Computed values

r2SCAN gives an O atom (bonded to 1 Ga and 2 Zn; 3.01 Å from the defect) at an O vacancy holding one H (charge -1; as H on metal; the missing O was bonded to 1 Ga and 2 Zn; nearest metals Ga at 1.8 Å, Zn at 2.1 Å, In at 2.5 Å, Zn at 3.0 Å and Zn at 3.4 Å) in InGaZnO4 (amorphous) (remark: such values missed their lab check; a learned potential made the glass; metals trap two of the electrons, and in HSE06 such forms are almost never as stable as charge +1; includes a lasting rearrangement of the glass; the sign means little, as η is near 1) a ¹⁷O quadrupolar coupling constant C_Q of 3.53 MHz and a η_Q of 0.98.